Computed values

Task: estimate the HSE06 result for Mg on Al's site next to interstitial H in alpha-Al2O3 (R-3c) (charge +1, spin 1/2, about C1 symmetry, nucleus: Al with 6 O at 1.83 to 1.99 Å, 1.88 Å from the atom with the most spin) (remark: this charge is never the stable one; the isotropic part lacks core polarization).
Answer: isotropic component of the aluminum-27 hyperfine interaction -24.1 MHz and ²⁷Al anisotropic hyperfine constant b (A∥ = a + 2b) 1.10 MHz

Q: What does HSE06 give for a Ge atom occupying a N lattice site in wurtzite aluminum nitride (P6_3mc, hexagonal) (charge +1, spin 1, about Cs symmetry, nucleus: Al with 3 N at 1.86 to 1.88 Å and 1 Ge at 2.28 Å, 2.28 Å from the atom with the most spin) (remark: the isotropic part lacks core polarization)?
A: The isotropic component of the aluminum-27 hyperfine interaction is 0.23 MHz and the ²⁷Al anisotropic hyperfine constant b (A∥ = a + 2b) is 3.12 MHz.